With r2SCAN, we obtain for beta-Lu₂Si₂O₇ a total magnetic moment per atom of 0.00 Bohr magnetons per atom.